DFT results

[r²SCAN+rVV10] Al,Gd-codoped polar orthorhombic (Pca2_1) ZrO₂ with Al on 3.12% and Gd on 3.12% of the cation sites and compensating vacancies on 1.56% of the O sites, stress-free, one quasi-random Zr30AlGdO63 cell: ⟨ε^S⟩, static relative permittivity = 25.5, low-frequency dielectric constant along [100], the long axis, at constant strain = 20.6, ε22^S (static) = 26.9, static dielectric constant along the polar c axis at fixed strain = 28.9
[HSE06] tetragonal P42/nmc phase of ZrO₂ with Gd (6.25% of cation sites) and Sc (6.25% of cation sites), charge-balanced by vacancies on 3.12% of the O sublattice, stress-free, one quasi-random Zr28Gd2Sc2O62 cell (remark: the same calculation in r2SCAN+rVV10 missed its lab check; the tetragonal cell is distorted, and is tetragonal only on average): ⟨ε^S⟩, static relative permittivity = 30.5, lowest principal static dielectric constant at constant strain = 27.3, intermediate principal low-frequency dielectric constant at constant strain, ionic plus electronic = 27.8, highest principal static k value at fixed strain = 36.6
[r²SCAN+rVV10] t-Hf₀.₅Zr₀.₅O₂:Zn (P42/nmc) with 3.12% Zn on the cation sublattice and 1.56% charge-compensating V_O on the O sublattice, clamped to the polar phase's (111) plane at 0% biaxial strain, in its own lowest orientation, one quasi-random Zr16Hf15ZnO63 cell (remark: this method missed its lab check): ⟨ε^S⟩, static relative permittivity = 54.3, static κ normal to the film at fixed strain, fourfold axis about 55° off the film normal = 63.0, lowest principal static dielectric constant at constant strain = 19.2, intermediate principal low-frequency dielectric constant at constant strain, ionic plus electronic = 62.1, highest principal static k value at fixed strain = 81.6
[PBEsol] rutile TiO2 with 4 Ta for Ti and 1 Ti vacancy in 12 formula units, lowest arrangement found, stress-free, space group P1, the ideal rutile cell's axes a ≤ b, single domain at 0 K and fixed strain (remark: the same calculation in r2SCAN+rVV10 missed its lab check; the rutile cell can't hold a distortion that may lower it; a very soft mode makes the permittivity uncertain along one axis; functionals disagree on whether it's polar; the cell is polar, so this may be a frozen ferroelectric's response; undoped rutile TiO2 comes out much too soft): average static dielectric constant = 376, static dielectric tensor component εaa = 204, static permittivity εb = 207, c-axis static dielectric constant = 720
[LDA] Ce-doped tetragonal ZrO₂ (P42/nmc) with 6.25% of the cation sites substituted, clamped to the polar phase's (111) plane at -2% biaxial strain, in its own lowest orientation, one quasi-random Zr30Ce2O64 cell (remark: the same calculation in r2SCAN+rVV10 missed its lab check; functionals disagree widely): ⟨ε^S⟩, static relative permittivity = 37.9, static κ normal to the film at fixed strain, fourfold axis about 55° off the film normal = 47.2, lowest principal static dielectric constant at constant strain = 21.9, intermediate principal low-frequency dielectric constant at constant strain, ionic plus electronic = 35.3, highest principal static k value at fixed strain = 56.5
[PBEsol] Si-doped monoclinic HfO₂ (P21/c) with 12.5% of the cations substituted and the dopants clustered on neighboring sites, stress-free, Hf28Si4O64 cell (remark: the monoclinic phase is strongly distorted): ⟨ε^S⟩, static relative permittivity = 20.5, lowest principal static dielectric constant at constant strain = 16.1, intermediate principal low-frequency dielectric constant at constant strain, ionic plus electronic = 18.8, highest principal static k value at fixed strain = 26.6
[PBEsol] polar orthorhombic (space group No. 29) ZrO₂ with Ce on 12.5% of cation sites, the dopants arranged to fill adjacent cation planes normal to c in turn, stress-free, Zr28Ce4O64 cell: ⟨ε^S⟩, static relative permittivity = 30.4, low-frequency dielectric constant along [100], the long axis, at constant strain = 25.1, ε22^S (static) = 31.2, static dielectric constant along the polar c axis at fixed strain = 35.0
[HSE06] t-HfO₂:Cr (P42/nmc) with 12.5% Cr on the cation sublattice and 3.12% charge-compensating V_O on the O sublattice, stress-free, one quasi-random Hf28Cr4O62 cell (remark: the same calculation in r2SCAN+rVV10 missed its lab check; the tetragonal cell is distorted, and is tetragonal only on average): ⟨ε^S⟩, static relative permittivity = 25.1, lowest principal static dielectric constant at constant strain = 19.8, intermediate principal low-frequency dielectric constant at constant strain, ionic plus electronic = 26.1, highest principal static k value at fixed strain = 29.5
[PBEsol] polar o-ZrO₂ with 6.25% of the cations replaced by Sc and 1.56% of the O sites left vacant as compensation, stress-free, one quasi-random Zr30Sc2O63 cell: ⟨ε^S⟩, static relative permittivity = 26.2, low-frequency dielectric constant along [100], the long axis, at constant strain = 22.3, ε22^S (static) = 28.0, static dielectric constant along the polar c axis at fixed strain = 28.2
[PBEsol] t-ZrO₂:La (P42/nmc) with 6.25% La on the cation sublattice and 1.56% charge-compensating V_O on the O sublattice, clamped to the polar phase's (001) plane at -1% biaxial strain, in its own lowest orientation, one quasi-random Zr30La2O63 cell (remark: the same calculation in r2SCAN+rVV10 missed its lab check): ⟨ε^S⟩, static relative permittivity = 48.7, strain-clamped static relative permittivity normal to the film, fourfold axis perpendicular to the film normal = 64.8, lowest principal static dielectric constant at constant strain = 22.0, intermediate principal low-frequency dielectric constant at constant strain, ionic plus electronic = 56.4, highest principal static k value at fixed strain = 67.6
[PBEsol] polar orthorhombic (Pca21) Hf₀.₅Zr₀.₅O₂, (011) film at -3% biaxial strain, one quasi-random Hf16Zr16O64 cell (remark: not checked against measurements): ⟨ε^S⟩, static relative permittivity = 23.3, out-of-plane static dielectric constant at fixed strain = 25.1, mean electronic dielectric constant = 5.35, low-frequency dielectric constant along [100], the long axis, at constant strain = 19.5, ε22^S (static) = 25.7, static dielectric constant along the polar c axis at fixed strain = 24.8
[LDA] P42/nmc HfO₂ containing 1.56% uncompensated V_O per O site, clamped to the polar phase's (111) plane at +2% biaxial strain, in its own lowest orientation, Hf32O63 cell (remark: the same calculation in r2SCAN+rVV10 missed its lab check; the tetragonal cell is distorted, and is tetragonal only on average): ⟨ε^S⟩, static relative permittivity = 32.5, static κ normal to the film at fixed strain, fourfold axis about 55° off the film normal = 26.1, lowest principal static dielectric constant at constant strain = 18.3, intermediate principal low-frequency dielectric constant at constant strain, ionic plus electronic = 31.2, highest principal static k value at fixed strain = 48.2
[r²SCAN+rVV10] Hf₀.₅Zr₀.₅O₂ (Pca2₁) doped with Ce at 6.25% of the cation sublattice, (111) film at 0% biaxial strain, one quasi-random Hf15Zr15Ce2O64 cell (remark: not checked against measurements): ⟨ε^S⟩, static relative permittivity = 24.2, out-of-plane static dielectric constant at fixed strain = 24.3, mean electronic dielectric constant = 5.03, low-frequency dielectric constant along [100], the long axis, at constant strain = 21.0, ε22^S (static) = 25.9, static dielectric constant along the polar c axis at fixed strain = 25.5
[LDA] t-HfO₂:In (P42/nmc) with 6.25% In on the cation sublattice and 1.56% charge-compensating V_O on the O sublattice, clamped to the polar phase's (111) plane at +2% biaxial strain, in its own lowest orientation, one quasi-random Hf30In2O63 cell (remark: the same calculation in r2SCAN+rVV10 missed its lab check; the tetragonal cell is distorted, and is tetragonal only on average): ⟨ε^S⟩, static relative permittivity = 31.5, static κ normal to the film at fixed strain, fourfold axis about 55° off the film normal = 26.7, lowest principal static dielectric constant at constant strain = 19.6, intermediate principal low-frequency dielectric constant at constant strain, ionic plus electronic = 33.2, highest principal static k value at fixed strain = 41.8
[LDA] rutile TiO2 with 2 Lu for Ti and 1 O vacancy in 8 formula units, lowest arrangement found, stress-free, space group Imm2, the ideal rutile cell's axes a ≤ b, single domain at 0 K and fixed strain (remark: the same calculation in r2SCAN+rVV10 missed its lab check; undoped rutile TiO2 comes out much too soft): average static dielectric constant = 32.1, static dielectric tensor component εaa = 30.0, static permittivity εb = 30.0, c-axis static dielectric constant = 36.2
[PBEsol] polar o-Hf₀.₅Zr₀.₅O₂ with 3.12% of the cations replaced by Ba and 1.56% of the O sites left vacant as compensation, (001) film at -3% biaxial strain, one quasi-random Zr16Hf15BaO63 cell (remark: not checked against measurements): ⟨ε^S⟩, static relative permittivity = 22.6, out-of-plane static dielectric constant at fixed strain = 25.3, mean electronic dielectric constant = 5.34, low-frequency dielectric constant along [100], the long axis, at constant strain = 19.6, ε22^S (static) = 22.8, static dielectric constant along the polar c axis at fixed strain = 25.3
[PBEsol] layered Ruddlesden-Popper perovskite Sr₄Ti₃O₁₀, (001) film at -1% biaxial strain, space group Cmce, the ideal Ruddlesden-Popper cell's axes a ≤ b, single domain at 0 K and fixed strain (remark: the same calculation in r2SCAN+rVV10 missed its lab check): average static dielectric constant = 121, static dielectric constant εs normal to the film plane = 45.8, static dielectric tensor component εaa = 159, static permittivity εb = 159, c-axis static dielectric constant = 45.8
[PBEsol] t-ZrO₂:Lu (P42/nmc) with 6.25% Lu on the cation sublattice and 1.56% charge-compensating V_O on the O sublattice, clamped to the polar phase's (111) plane at 0% biaxial strain, in its own lowest orientation, one quasi-random Zr30Lu2O63 cell (remark: the same calculation in r2SCAN+rVV10 missed its lab check): ⟨ε^S⟩, static relative permittivity = 43.3, static κ normal to the film at fixed strain, fourfold axis about 55° off the film normal = 41.5, lowest principal static dielectric constant at constant strain = 21.7, intermediate principal low-frequency dielectric constant at constant strain, ionic plus electronic = 53.9, highest principal static k value at fixed strain = 54.4
[r2SCAN] niobium-doped tetragonal ZrO₂ (P42/nmc), 12.5% of cation sites occupied by Nb, with compensating vacancies on 3.12% of cation sites, stress-free, one quasi-random Zr27Nb4O64 cell (remark: the same calculation in r2SCAN+rVV10 missed its lab check; the tetragonal cell is distorted, and is tetragonal only on average): ⟨ε^S⟩, static relative permittivity = 49.4, lowest principal static dielectric constant at constant strain = 20.7, intermediate principal low-frequency dielectric constant at constant strain, ionic plus electronic = 61.5, highest principal static k value at fixed strain = 65.9
[r2SCAN] polar orthorhombic (Pca21) ZrO₂ with Ca on 6.25% of the cation sites and W on 6.25% of the cation sites, stress-free, one quasi-random Zr28Ca2W2O64 cell: ⟨ε^S⟩, static relative permittivity = 27.9, low-frequency dielectric constant along [100], the long axis, at constant strain = 22.7, ε22^S (static) = 30.3, static dielectric constant along the polar c axis at fixed strain = 30.9
[r2SCAN] monoclinic (P21/c) ZrO2 with Y on 12.5% of the cation sites and compensating vacancies on 3.12% of the O sites, with the dopants clustered on neighbouring sites, stress-free, Zr28Y4O62 cell: ⟨ε^S⟩, static relative permittivity = 19.4, mean electronic dielectric constant = 4.66, lowest principal static dielectric constant at constant strain = 16.7, intermediate principal low-frequency dielectric constant at constant strain, ionic plus electronic = 19.7, highest principal static k value at fixed strain = 21.6
[LDA] P21/c Hf₀.₅Zr₀.₅O₂ with 6.25% of the cations replaced by Al, charge-balanced by O vacancies at 1.56% site concentration, clamped to the polar phase's (001) plane at 0% biaxial strain, in its own lowest orientation, one quasi-random Hf15Zr15Al2O63 cell (remark: not checked against measurements): ⟨ε^S⟩, static relative permittivity = 18.1, clamped static out-of-plane κ for the long axis along the film normal and the 2-fold axis in the film plane = 15.4, mean electronic dielectric constant = 5.05, lowest principal static dielectric constant at constant strain = 15.1, intermediate principal low-frequency dielectric constant at constant strain, ionic plus electronic = 19.3, highest principal static k value at fixed strain = 20.1
[PBEsol] rutile phase of TiO₂, (100) film clamped to the lattice of RhO2, space group Pnn2, the ideal rutile cell's axes, single domain at 0 K and fixed strain (remark: the same calculation in r2SCAN+rVV10 missed its lab check; the cell is polar, so this may be a frozen ferroelectric's response; undoped rutile TiO2 comes out much too soft): average static dielectric constant = 93.6, static dielectric constant εs normal to the film plane = 114, static dielectric tensor component εaa = 114, static permittivity εb = 95.9, c-axis static dielectric constant = 71.3
[LDA] tetragonal P42/nmc phase of Hf₀.₅Zr₀.₅O₂ with Al (3.12% of cation sites) and Sc (3.12% of cation sites), charge-balanced by vacancies on 1.56% of the O sublattice, stress-free, one quasi-random Hf15Zr15AlScO63 cell (remark: the same calculation in r2SCAN+rVV10 missed its lab check; the tetragonal cell is distorted, and is tetragonal only on average): ⟨ε^S⟩, static relative permittivity = 38.2, lowest principal static dielectric constant at constant strain = 21.7, intermediate principal low-frequency dielectric constant at constant strain, ionic plus electronic = 38.1, highest principal static k value at fixed strain = 54.7
[PBEsol] HfO₂ (Pca2₁) doped with Ce at 25% of the cation sublattice, stress-free, one quasi-random Hf24Ce8O64 cell: ⟨ε^S⟩, static relative permittivity = 28.6, low-frequency dielectric constant along [100], the long axis, at constant strain = 24.4, ε22^S (static) = 29.3, static dielectric constant along the polar c axis at fixed strain = 32.1
[PBEsol] Hf-doped rutile TiO₂ (1 Hf replacing Ti in 8 formula units), (110) film at 0% biaxial strain, space group C2/m, the ideal rutile cell's axes a ≤ b, single domain at 0 K and fixed strain (remark: the same calculation in r2SCAN+rVV10 missed its lab check; for one orientation of the dopants; undoped rutile TiO2 comes out much too soft): average static dielectric constant = 244, static dielectric constant εs normal to the film plane = 242, static dielectric tensor component εaa = 206, static permittivity εb = 206, c-axis static dielectric constant = 319
[r²SCAN+rVV10] Al,Ti-codoped polar orthorhombic (Pca2_1) HfO₂ with Al on 6.25% and Ti on 3.12% of the cation sites and compensating vacancies on 1.56% of the O sites, stress-free, one quasi-random Hf29Al2TiO63 cell: ⟨ε^S⟩, static relative permittivity = 24.0, low-frequency dielectric constant along [100], the long axis, at constant strain = 19.1, ε22^S (static) = 24.7, static dielectric constant along the polar c axis at fixed strain = 28.1
[r²SCAN+rVV10] polar o-ZrO₂ with 6.25% of the cations replaced by Sc and 1.56% of the O sites left vacant as compensation, (111) film at 0% biaxial strain, one quasi-random Zr30Sc2O63 cell (remark: not checked against measurements): ⟨ε^S⟩, static relative permittivity = 24.9, out-of-plane static dielectric constant at fixed strain = 24.5, mean electronic dielectric constant = 5.00, low-frequency dielectric constant along [100], the long axis, at constant strain = 21.1, ε22^S (static) = 26.0, static dielectric constant along the polar c axis at fixed strain = 27.5
[r2SCAN] La,Y-codoped polar orthorhombic (Pca2_1) ZrO₂ with La on 6.25% and Y on 6.25% of the cation sites and compensating vacancies on 3.12% of the O sites, stress-free, one quasi-random Zr28La2Y2O62 cell (remark: the polar phase is strongly distorted; linear only in small fields): ⟨ε^S⟩, static relative permittivity = 29.7, low-frequency dielectric constant along [100], the long axis, at constant strain = 22.9, ε22^S (static) = 28.7, static dielectric constant along the polar c axis at fixed strain = 37.4
[LDA] P21/c HfO₂ with 9.38% of the cations replaced by Cd, charge-balanced by O vacancies at 4.69% site concentration, stress-free, one quasi-random Hf29Cd3O61 cell: ⟨ε^S⟩, static relative permittivity = 17.5, lowest principal static dielectric constant at constant strain = 15.1, intermediate principal low-frequency dielectric constant at constant strain, ionic plus electronic = 18.1, highest principal static k value at fixed strain = 19.4
[HSE06] monoclinic (P21/c) ZrO2 with Ag on 6.25% of the cation sites and compensating vacancies on 4.69% of the O sites, stress-free, one quasi-random Zr30Ag2O61 cell: ⟨ε^S⟩, static relative permittivity = 18.8, lowest principal static dielectric constant at constant strain = 16.4, intermediate principal low-frequency dielectric constant at constant strain, ionic plus electronic = 19.7, highest principal static k value at fixed strain = 20.4
[r²SCAN+rVV10] polar orthorhombic ZrO₂ (No. 29) with 3.12% of the anions replaced by N and 1.56% of the O sites vacant to balance charge, stress-free, Zr32O61N2 cell: ⟨ε^S⟩, static relative permittivity = 25.0, low-frequency dielectric constant along [100], the long axis, at constant strain = 21.5, ε22^S (static) = 26.0, static dielectric constant along the polar c axis at fixed strain = 27.4